1. 2H-WSe2 [P63/mmc], pressurized to 1.5 GPa: DD-RSH-CAM calculated band gap 1.32 eV; vs observed: WSe2 (layer-type, P63/mmc) at ambient pressure: band gap = 1.2 eV